{"compound": "a free-standing (011) film of 8 cation layers cut from polar orthorhombic (Pca21) HfO2", "system": "polar axis c, 1×2 cell, with 3 × (OH⁻ added on the positive face and H⁺ added on the negative face) per 74 Å² cell", "method": "r²SCAN on r²SCAN+rVV10 geometries", "remark": "not checked against measurements; it may have no barrier to the lower form; sensitive to the arrangement of H; only metastable", "vacuum level (VL) offset of the +P face with respect to the −P face [eV]": 0.16}
{"compound": "substrate-free ZrO2 film with a thickness of 8 cation layers, cut parallel to the (001) plane of the polar Pca21 crystal", "system": "polar along c, 1×2 lateral cell, O²⁻ excess on the positive face and equal deficit on the negative face, each 1 per 53 Å²", "method": "LDA on r²SCAN+rVV10 geometries", "remark": "not checked against measurements", "vacuum level (VL) offset of the +P face with respect to the −P face [eV]": -0.42}